DFT results

CH4 on amorphous SiO2 with 4.1 Si-CH3 groups/nm², coverage 0.69 per nm², intact | r2SCAN+rVV10 (remark: one small patch, and a learned potential made the glass) | energy cost of deforming the surface to its adsorbed geometry: 0.00 eV | molecular deformation energy on adsorption: 0.00 eV | interaction energy between the deformed adsorbate and the deformed surface: -0.20 eV | dispersion component of the adsorption energy from the nonlocal correlation functional: -0.13 eV | ΔZPE_ads: 0.02 eV | highest harmonic wavenumber of the adsorbate: 3145 cm-1